Calculated properties

RbYS2 (R-3m); r2SCAN; net moment: 0.00 μB per atom
Be2Si3C4 (P-42m); HSE06; volume: 9.2 Å³ per atom